DFT results

compound & space group & system & method & remark & result \\
\hline
HfZrO4 & Pc & Fe on Hf's site, polar orthorhombic phase, Hf and Zr in alternate (001) planes, charge +1, spin 5/2, about C1 symmetry, nucleus: O with 2 Hf at 2.02 to 2.21 Å and 1 Zr at 2.16 Å, 4.0 Å from the atom with the most spin & hybrid DFT (HSE06) & a lower, rearranged state exists & isotropic ¹⁷O hyperfine coupling a -2.87 MHz; axial ¹⁷O hyperfine coupling b (A∥ = a + 2b) -2.63 MHz; quadrupole coupling eQVzz/h of ¹⁷O 1.88 MHz; field-gradient asymmetry η 0.65; net spin on the atom (in its Voronoi cell) 0.071 electrons; net s spin on the atom (in its PAW sphere) 0.002 electrons \\
α-quartz silica & - & Os_Si, charge +2, spin 1, about C2 symmetry, nucleus: O with 1 Si at 1.74 Å and 1 Os at 1.78 Å, 1.78 Å from the atom with the most spin, mean of 2 alike & PBEsol on HSE06 geometries & the ground state is unsure & isotropic ¹⁷O hyperfine coupling a -7.08 MHz; axial ¹⁷O hyperfine coupling b (A∥ = a + 2b) 10.2 MHz; quadrupole coupling eQVzz/h of ¹⁷O -6.03 MHz; net spin on the atom (in its Voronoi cell) 0.241 electrons \\
HfO2 & Pca21 & N on O's site next to Ti on Hf's site, charge 0, spin 1/2, on the O site with 3 Hf at a mean 2.10 Å, about C1 symmetry, nucleus: O with 3 Hf at 2.11 to 2.21 Å and 1 Ti at 2.28 Å, 2.68 Å from the atom with the most spin & r²SCAN on HSE06 geometries & this charge is never the stable one; the electron may be partly the host's own; in a test radical the isotropic part was over 25% off the all-electron value & isotropic ¹⁷O hyperfine coupling a -20.0 MHz; axial ¹⁷O hyperfine coupling b (A∥ = a + 2b) -6.51 MHz \\
MgO & Fm-3m & N on O's site next to a vacancy of O, charge 0, spin 1/2, about C2v symmetry, nucleus: O with 6 Mg at 2.09 to 2.14 Å, 2.09 Å from the atom with the most spin & PBEsol on HSE06 geometries & - & isotropic ¹⁷O hyperfine coupling a -17.7 MHz; axial ¹⁷O hyperfine coupling b (A∥ = a + 2b) -3.07 MHz; quadrupole coupling eQVzz/h of ¹⁷O -0.51 MHz; net spin on the atom (in its Voronoi cell) 0.022 electrons \\
monoclinic zirconium dioxide & - & La_Zr-La_Zr complex, charge -1, spin 1/2, about C1 symmetry, nucleus: O with 2 Zr at 2.09 to 2.15 Å and 2 La at 2.39 to 2.40 Å, 2.52 Å from the atom with the most spin & PBEsol on HSE06 geometries & this charge is never the stable one & isotropic ¹⁷O hyperfine coupling a -5.05 MHz; axial ¹⁷O hyperfine coupling b (A∥ = a + 2b) -11.6 MHz; net spin on the atom (in its Voronoi cell) 0.072 electrons \\
α-Al2O3 & R-3c & Cl on O's site next to interstitial O, charge 0, spin 1/2, about C1 symmetry, nucleus: O with 4 Al at 1.82 to 2.02 Å, 3.95 Å from the atom with the most spin & hybrid DFT (HSE06) & this charge is never the stable one & isotropic ¹⁷O hyperfine coupling a -27.0 MHz; axial ¹⁷O hyperfine coupling b (A∥ = a + 2b) -6.32 MHz; quadrupole coupling eQVzz/h of ¹⁷O 2.22 MHz; field-gradient asymmetry η 0.29; net spin on the atom (in its Voronoi cell) 0.035 electrons; net s spin on the atom (in its PAW sphere) 0.003 electrons \\
rutile germania & P42/mnm & Ir_Ge, charge +1, spin 1, about D2h symmetry, nucleus: O with 3 Ge at 1.88 to 1.92 Å, 3.46 Å from the atom with the most spin, mean of 4 alike & DD-PBE0 on HSE06 geometries & - & isotropic ¹⁷O hyperfine coupling a -1.85 MHz; axial ¹⁷O hyperfine coupling b (A∥ = a + 2b) -0.47 MHz; quadrupole coupling eQVzz/h of ¹⁷O 8.06 MHz; net spin on the atom (in its Voronoi cell) 0.004 electrons \\
wurtzite zinc oxide & - & Re_Zn, charge +3, spin 1, about C3v symmetry, nucleus: O with 1 Re at 1.86 Å and 3 Zn at 2.12 to 2.23 Å, 1.86 Å from the atom with the most spin, mean of 3 alike & hybrid DFT (HSE06) & - & isotropic ¹⁷O hyperfine coupling a -2.75 MHz; axial ¹⁷O hyperfine coupling b (A∥ = a + 2b) -8.09 MHz; quadrupole coupling eQVzz/h of ¹⁷O 4.09 MHz; field-gradient asymmetry η 0.60; net spin on the atom (in its Voronoi cell) 0.089 electrons; net s spin on the atom (in its PAW sphere) 0.001 electrons \\
HfSiO4 & I41/amd & La on Hf's site, charge 0, spin 1/2, about C1 symmetry, nucleus: O with 1 Si at 1.59 Å, 1 Hf at 2.11 Å and 1 La at 2.45 Å, 2.41 Å from the atom with the most spin & r²SCAN on HSE06 geometries & the defect's images may have set the spin's place; in a test radical the isotropic part was over 25% off the all-electron value & isotropic ¹⁷O hyperfine coupling a -10.5 MHz; axial ¹⁷O hyperfine coupling b (A∥ = a + 2b) -18.5 MHz \\
beta-Ga2O3 & C2/m & Hg on Ga's site, charge +1, spin 1, on the Ga site with 6 O at a mean 2.00 Å, about Cs symmetry, nucleus: O with 2 Ga at 1.86 to 1.97 Å and 1 Hg at 2.15 Å, 2.15 Å from the atom with the most spin, mean of 2 alike & PBEsol on HSE06 geometries & - & isotropic ¹⁷O hyperfine coupling a -16.0 MHz; axial ¹⁷O hyperfine coupling b (A∥ = a + 2b) -21.7 MHz; quadrupole coupling eQVzz/h of ¹⁷O 6.95 MHz; net spin on the atom (in its Voronoi cell) 0.270 electrons \\